Simulation summary

amorphous SiO2 with 4.1 OH per 100 Å² of surface, aniline adsorbed, 1.45 nm² cell, gas at 10 Pa by transition-state theory on rev-vdW-DF2//r2SCAN+rVV10 (remark: not checked against measurements; one patch of a glass that a learned potential made; the slab has a lower form) => common logarithm of the fraction of sites occupied by the intact molecule at equilibrium at 250 °C, disregarding reactions -4.1
gaseous BiH3, name: bismuth trihydride by PBE0-D3(BJ)//ωB97X-D3(BJ) (remark: not checked against measurements) => first vertical ionization energy 9.84 eV, adiabatic ionisation potential (AIP) for forming the rearranged cation 8.39 eV
the gas-phase dissociation RuF3Cl → RuF2Cl + F by PBE0-D3(BJ)//ωB97X-D3(BJ) (remark: not checked against measurements; a ground state's spin is unsure) => bond dissociation energy (BDE) at 0 K 3.13 eV
surface of amorphous InGaZnO4, initially clean, with HBr adsorbed at an areal density of 6.0 nm⁻², 1.16 nm² cell by r2SCAN+rVV10 (remark: a rebuilt layer, which a real surface needn't reach; one patch of a glass that a learned potential made) => ⟨q_Bader⟩, added H, CN_O = 1 0.62 e, mean bonded H-O interatomic distance, added H attached to 1 O 0.979 Å
a single Ir adatom at an A step (with a square microfacet), with Zn in every second site of its edge, of Ir(111) by transition-state theory on RPBE with r2SCAN+rVV10's prefactor (remark: the same calculation in r2SCAN+rVV10 missed its lab check on barriers; the adatom is metastable, as it's lower once it enters or rearranges the surface; the added element's arrangement is assumed) => single-path hop rate of a step-attached adatom along the step foot at 25 °C 4.9e-10 s⁻¹, single-path hop rate of a step-attached adatom along the step foot at 100 °C 1.3e-05 s⁻¹, single-path hop rate of a step-attached adatom along the step foot at 250 °C 1.4 s⁻¹, single-path hop rate of a step-attached adatom along the step foot at 400 °C 830 s⁻¹
H-capped (001) face of silicon with 2×1 periodicity, band of the antisymmetric stretch of H bonded to Ge and Si (one mode per cell) at the reacting site after the step H* + H* → H2(g) (with both atoms from the first of two neighbouring top atoms that aren't dimerised (SiH-H and GeH-H); each site atom also has an outer H), 2.4 nm² cell by rev-vdW-DF2 (remark: not checked against measurements; the product may have lower forms) => infrared intensity per cell for polarization perpendicular to the surface 6.4 km/mol
the reaction RuCl(CO)2* → RuCl(CO)* + CO* on Al-terminated RuAl(100) by harmonic transition-state theory on rev-vdW-DF2 (remark: this method missed its lab check on barriers) => log10(k1/s⁻¹), forward step, T = 200 °C -5.4, log10(k1/s⁻¹), forward step, T = 300 °C -2.4, log10(k1/s⁻¹), forward step, T = 400 °C -0.3, log₁₀(k_−1/s⁻¹), reverse step, per site with θ = 1 for each reacting adsorbate, T = 300 °C 7.6
EtSH adsorbed on amorphous Si3N4 with 4.3 NH2 and 4.3 NH per nm², coverage 0.86 per nm², intact by RPBE-D3//r2SCAN+rVV10 (remark: not checked against measurements; one small patch, and a learned potential made the glass; the surface is metastable, as it has a lower form) => adsorption energy (negative if bound) -0.68 eV
dissociation of adsorbed CH3CHCH2 into CH3CHCH* and H* on Al-terminated Al3Ti(110) by rev-vdW-DF2 => C-H separation at the saddle point for the dissociating bond 1.53 Å, imaginary frequency of the transition state (magnitude, rigid slab) 739 cm⁻¹, Bader charge on the adsorbate in the transition state (net) -1.51 e, ΔZPE‡ (forward) -0.15 eV
Ni_Al in CuAl2(001) (θ phase, Al termination, depth 2.3 Å) by BEEF-vdW on rescaled rev-vdW-DF2 geometries (remark: the same calculation in rev-vdW-DF2 missed its lab check on pure metals) => substitution energy relative to bulk Al and ferromagnetic bulk Ni -0.18 eV, solute segregation energy (zero at the corresponding site 4.7 Å deep, negative where this site is more stable) -0.08 eV
the gas-phase dissociation CH2=C=O → CH2C + O, parent molecule: ketene by CCSD(T)//ωB97X-D3(BJ) (remark: not checked against measurements) => bond dissociation energy (BDE) at 0 K 7.19 eV
MoOCl4* dissociation to MoOCl3* + Cl* on H/Mo(321) with 10.8 H atoms/nm², 1.11 nm² cell by harmonic transition-state theory on rev-vdW-DF2 (remark: this method missed its lab check on clean surfaces' barriers; may be too fast, as any rise to the separated fragments isn't counted) => log10 of the reactive sticking coefficient at 300 °C, neglecting site blocking by the layer 0.0
bare WC(0001), ending in W, bis(ethylcyclopentadienyl)ruthenium adsorbed, 0.88 nm² cell by RPBE//r2SCAN+rVV10 (remark: not checked against measurements; crowded by its periodic images; the adsorbed molecule has a nearly broken bond) => non-dissociative adsorption energy (negative if bound) 0.29 eV
O_i in a-In-Ga-Zn-O (In:Ga:Zn = 1:1:2), at a site where it rests at charge 0 as a peroxide ion, with O bonded to Ga at 2.13 Å, Zn at 2.16 Å, In at 2.22 Å, and O bonded to Ga at 1.91 Å, Zn at 2.10 Å, Zn at 2.11 Å by HSE06 (remark: a learned potential made the glass; not checked against measurements, and a related check on crystals missed; the RPA puts such levels lower in energy; one site in one model; includes a lasting rearrangement of the glass) => transition level ε(2−/0) measured down from the CBM 0.88 eV
gas-phase ion-pair formation e⁻ + SiH(NHtBu) → SiH⁻ + NHtBu⁺ (rearranged) + e⁻ by B2GP-PLYP-D3(BJ)//ωB97X-D3(BJ) (remark: not checked against measurements) => minimum energy thermochemically required for the reaction at 0 K 8.09 eV
gas-phase reaction V(NiPr2)4 → V(NHiPr)(NiPr2)3 + propene by ωB97M-V//PBE0-D3(BJ) (remark: not checked against measurements) => Δ‡H at 298 K (one step) 298.0 kJ mol⁻¹, ΔG‡ (298 K, 1 bar), one step 299 kJ mol⁻¹, ΔG‡ (500 K, 1 bar), one step 300 kJ mol⁻¹, ΔG‡ (700 K, 1 bar), one step 302 kJ mol⁻¹
gaseous MeOH, name: methanol by ωB97X-D3(BJ) => shortest C–H bond 1.091 Å, longest C–H bond length 1.097 Å, distance between the carbon and oxygen atoms 1.419 Å, bond length r(O-H) 0.960 Å
Sn(NMe2)4 adsorbed on bare Cu(111), coverage 0.67 per nm², intact by rev-vdW-DF2 (remark: partly dissociated, with a bond stretched by over 18%; at best metastable, as a reacted form is lower in r2SCAN+rVV10) => shortest N_ads–Cu_surf bond distance 2.03 Å
amorphous mixed oxide of indium, gallium and zinc in the atomic proportions 3:1:2, O atom (bonded to 1 In and 2 Ga; 3.50 Å from the defect) at an O vacancy (charge 0; the missing O was bonded to 2 In and 1 Ga; nearest metals In at 1.7 Å, In at 1.9 Å, Ga at 2.3 Å, In at 3.3 Å and In at 3.7 Å) by HSE06 on r2SCAN geometries (remark: such values missed their lab check; a learned potential made the glass; it may ionize in a larger cell) => ¹⁷O NMR quadrupolar coupling parameter C_Q 5.26 MHz
amorphous In-Zn mixed oxide with a molar In-to-Zn ratio of 1:3, O atom (neighbours Zn at 1.97 Å (which has 5 O), Zn at 1.98 Å (4 O), Zn at 2.02 Å (5 O), In at 2.21 Å (6 O)), defect-free, quenched sample 1, 1 eV broadening, energy scale calibrated to ZnO's measured peak by r2SCAN with a full core hole (remark: such values missed their lab check; a learned potential made the glass) => photon energy of the 5th of 5 absorption maxima at the oxygen K edge 544.2 eV
Ni2In3 (P-3m1), r2SCAN structure by HSE06 + Boltzmann transport with a constant mean free path (remark: the same calculation in r2SCAN missed its lab check) => weak-field ordinary Hall coefficient at 295 K with the magnetic field along the a axis 1.45 ×10⁻¹⁰ m³/C, initial slope dρ_H/dB of the ordinary Hall resistivity at 295 K for B ∥ c (negative if electron-like) 2.69 ×10⁻¹⁰ m³/C, directional mean of the ordinary Hall coefficient for ωcτ ≪ 1 at 295 K (RH < 0 for electrons) 1.86 ×10⁻¹⁰ m³/C
2H-aluminum nitride, As in an interstitial position (As(i)) by HSE06 (remark: this charge state isn't settled) => dNN(As–N) at q = +3 1.85 Å, dNN(As–N) at q = 0 1.79 Å, dNN(As–N) at q = -1 1.87 Å
Si (Fd-3m) doped with 0.463 at.% substitutional Al (2.3×10²⁰ cm⁻³), periodic array of neutral dopants, at the undoped r2SCAN lattice, no spin-orbit coupling by TASK on r2SCAN geometries (remark: not checked against measurements) => rms hole–impurity matrix element times supercell volume at momentum transfer 0.39 Å⁻¹, 0.12 eV from the band edge 120 eV Å³
reaction Mo(cyclo[CCHCHCHCH])(Cp)* → Mo(Cp)* + cyclo[CCHCHCHCH]* on Si-terminated Mo3Si(110) by harmonic transition-state theory on rev-vdW-DF2 (remark: this method missed its lab check on barriers) => log10(k1/s⁻¹), forward step, T = 200 °C 3.1, log10(k1/s⁻¹), forward step, T = 300 °C 4.9, log10(k1/s⁻¹), forward step, T = 400 °C 6.1, log₁₀(k_−1/s⁻¹), reverse step, per site with θ = 1 for each reacting adsorbate, T = 300 °C 1.8
gas-phase ion-pair formation e⁻ + GeMe2Cl2 → GeMeCl2⁻ + CH3⁺ + e⁻ by PBE0-D3(BJ)//ωB97X-D3(BJ) (remark: not checked against measurements) => minimum energy thermochemically required for the reaction at 0 K 10.50 eV
monoclinic Zr7P4 (C2/m) by rev-vdW-DF2 (remark: not checked against measurements) => ΔHf (from solid Zr and black phosphorus) -1.22 eV/atom
Ga vacancy with 3 added H near the amorphous Al2O3/amorphous InGa3Zn2O8 interface, 2.2 Å into the amorphous InGa3Zn2O8 from interface 1 by HISS (remark: one site in one model; shallow levels aren't counted; includes a wider rearrangement of the stack) => q(EF = E_VBM), a-InGa3Zn2O8 3 e, equilibrium charge state at EF = EC in a-InGa3Zn2O8 0.00 e
cubic Ta (tantalum metal) (Im-3m), freestanding nanowire (growth direction [111], diameter 0.75 nm), 7 atoms per repeat by r²SCAN (remark: magnetic here, unlike the bulk, perhaps spuriously) => average bond length change upon relaxation from the ideal cut -3.9 %, greatest width of the nanowire between atomic centres 5.1 Å
wurtzite gallium(III) nitride, Ga vacancy defect (Vac(Ga)), charge -2, spin 1/2, about Cs symmetry, nucleus: N with 3 Ga at 1.92 to 1.93 Å, with the most spin by HSE06 => isotropic part of the nitrogen-14 hyperfine tensor 38.2 MHz, b(¹⁴N) in A∥ = a + 2b 38.7 MHz, CQ(¹⁴N) 4.13 MHz, EFG asymmetry (Vxx − Vyy)/Vzz 0.04, spin density integrated over the atom's Voronoi cell 0.851 electrons, s contribution to the site's PAW-sphere spin magnetisation 0.024 electrons
dissociation of adsorbed SiCl2I2 into SiCl2I* and I* on Si-terminated CoSi2(111) by optB88-vdW//rev-vdW-DF2 (remark: the same calculation in rev-vdW-DF2 missed its lab check) => energy barrier for the surface reaction from the adsorbed initial state 0.44 eV, transition-state energy relative to the gas-phase reactant -0.27 eV
Pt (Fm-3m), (111) surface, unreconstructed by PBEsol (remark: not checked against measurements) => surface energy 1.84 J m-2; vs measured: Pt (Fm-3m): mean surface energy 2.28 J/m² (polycrystal)
gas-phase abstraction SiH(N(CH3)2)3 + OH → Si(N(CH3)2)3 + H2O by r2SCAN-D4//ωB97X-D3(BJ) (remark: the same calculation in ωB97M-V missed its lab check on activation energies) => enthalpy barrier at 298 K with respect to the free reactants on the doublet potential energy surface -35.1 kJ mol⁻¹